Computed values

PBEsol ΔSCF on r²SCAN+rVV10 geometries run on α-cristobalite SiO₂ (101) with a trimethylsiloxy grafting density of 2.4 nm⁻² and a surface OH density of 2.4 nm⁻², O atom (in a molecule with no bond to the surface; bonded to C; accepting 2 H bonds from O) of intact adsorbed acetylacetone (enol), 0.61 nm⁻² coverage (remark: its lab check passed, but had no case like this; one of several forms of this termination; at best metastable, as a reacted form is lower) finished: O 1s binding energy (referenced to the vacuum level of the adsorbate-free surface, calibrated to one measured line) = 536.99 eV, O 1s core-level shift with respect to the substrate line = -0.23 eV
HSE06 ΔSCF on r²SCAN+rVV10 geometries run on hydroxylated monoclinic HfO₂ (1̄11) facet with 2.3 terminal OH and 2.3 μ-OH groups per nm², O atom (bonded to C) of intact adsorbed Mo(CO)6, 0.76 nm⁻² coverage (remark: its lab check passed, but had no case like this; a bond of the surface opens) finished: O 1s binding energy (referenced to the vacuum level of the adsorbate-free surface, calibrated to one measured line) = 538.03 eV, O 1s core-level shift with respect to the substrate line = 2.83 eV
HSE06 ΔSCF on r²SCAN+rVV10 geometries run on a-Al₂O₃ with OH coverage of 7.2 nm⁻², surface O atom (bonded to H and Al, and to Al of the adsorbate; 0.5 Å below the adsorbate-free surface's top heavy atom) beside intact adsorbed AlEt3, 0.90 nm⁻² coverage (remark: its lab check passed, but had no case like this; one small patch, and a learned potential made the glass; the surface is metastable, as it has a lower form) finished: O 1s binding energy (referenced to the vacuum level of the adsorbate-free surface, calibrated to one measured line) = 537.31 eV, O 1s core-level shift with respect to the substrate line = 1.32 eV